Calculated properties

crystal	symmetry	case	functional	remark	result
orthorhombic CsGdMnSe3	Cmcm, no. 63	-	r²SCAN	not the ground state	largest local magnetic moment (spin contribution) 6.811 μ_B
Zn2VO4	Fd-3m	-	MACE-MPA-0 (machine-learned potential)	-	incompressibility 154 GPa
TiPd2Zn3	P4mm	-	r²SCAN	-	electronic DOS in a window of about ±0.4 eV centered on the Fermi energy 0.464 states/eV per atom; spin polarisation in the vicinity of the Fermi level 4.52 %; largest local magnetic moment (spin contribution) 0.443 μ_B
tetragonal Sc5PdGa4	P4/mmm, no. 123	(110) surface, 7.0 Å film	GGA-PBEsol	-	theoretical E_gap 0.00 eV